Computed values

r2SCAN+rVV10 run on atomic H adsorbate on non-crystalline SiO2 with 4.1 OH per nm², coverage of 0.69 nm⁻² (remark: one small patch, and a learned potential made the glass; the surface is metastable, as it has a lower form) finished: shortest nonbonded distance from adsorbate H to surface O = 2.79 Å
r2SCAN+rVV10 run on Rh(acac)3 on hydroxylated α-Al2O3(0001) (15.3 bridging OH/nm²), molecular adsorbate, areal density 0.73 nm⁻² finished: shortest nonbonded distance from adsorbate H to surface O = 2.20 Å, largest change in Rh-O bond length on adsorption = 0.029 Å
r2SCAN+rVV10 run on EtOH adsorbed on bare α-MoO3(010), molecular adsorbate, areal density 0.77 nm⁻² finished: shortest nonbonded distance from adsorbate H to surface O = 2.27 Å